DFT results

HSE06-D3(BJ)//r2SCAN+rVV10 run on amorphous InGaZnO4 (bare surface), etch step Br2(g) → Br (on 1 In and 1 Zn) + Br (on 1 O) (Br2 breaking its Br-Br bond), 1.16 nm² cell (remark: one patch of a glass that a learned potential made) finished: theoretical electronic band gap of the thin slab prior to the step, with surface states included = 2.99 eV, vacuum-aligned HOMO level of the starting slab = -8.03 eV, lowest unoccupied level of the slab relative to the vacuum level before reaction = -5.04 eV, theoretical band gap of the thin slab with adsorbed products, including surface states = 2.85 eV
r2SCAN+rVV10 run on (101) surface of α-cristobalite SiO2 with 4.9 Q³ silanols/nm², band of the antisymmetric C-H stretch of CH2 bonded to two C (mixed with the antisymmetric C-H stretch of CH2 bonded to C and Si; one mode per cell) at the reacting site after the step O-H* + Si(nPr)Cl3 → O-Si(nPr)Cl2* + HCl, 1.6 nm² cell (remark: such values missed their lab check in r2SCAN+rVV10; the product may have lower forms) finished: harm. freq. = 3059 cm⁻¹, Morse-corrected vibrational frequency = 2929 cm⁻¹, harmonic wavenumber ν̃ of the deuterated analogue (D instead of H) = 2266 cm⁻¹